DFT results

amorphous Si3N4 surface bearing 4.3 fluorine atoms and 4.3 NH groups per square nanometer, etch step (*N)2(*NH)SiF + H2O(g) → (*N)2SiF(OH)···*NH2 (H2O adding across the Si-N back bond (to *NH)), the Si of the starting SiFN₃ unit, with bonds of 1.59 Å to F and 1.69, 1.80, 1.84 Å to N, 1.16 nm² cell | r²SCAN+rVV10 (remark: one patch of a glass that a learned potential made; one site of one small amorphous model; the surface is metastable, as it has a lower form) | net charge on the reacting N atom at the transition state from Hirshfeld population analysis: -0.27 e | net charge on the reacting O atom at the transition state from Hirshfeld population analysis: -0.23 e | net charge on the reacting H atom at the transition state from Hirshfeld population analysis: 0.12 e